DFT results

amorphous Ga-Zn oxide (Ga:Zn = 1:5), O atom (neighbours Ga at 1.87 Å (which has 5 O), Zn at 1.91 Å (4 O), Zn at 1.96 Å (4 O)), defect-free, quenched sample 1, 1 eV broadening, energy scale calibrated to ZnO's measured peak by LAK with a full core hole on r2SCAN geometries (remark: not checked against measurements; a learned potential made the glass) -> O K-edge σ_abs at peak 1 of 2 1.23 Mb, peak absorption cross section at the oxygen K edge (2nd peak out of 2) 0.43 Mb
gallium zinc oxide (amorphous, 1 Ga per 1 Zn), O atom (neighbours Ga at 1.86 Å (which has 4 O), Ga at 1.90 Å (4 O), Ga at 1.90 Å (4 O)), quenched structure 3, no defects, broadening of 1 eV, energy axis shifted so the ZnO peak matches experiment by LAK with a full core hole on r2SCAN geometries (remark: not checked against measurements; a learned potential made the glass) -> O K-edge σ_abs at peak 1 of 2 1.15 Mb, peak absorption cross section at the oxygen K edge (2nd peak out of 2) 1.22 Mb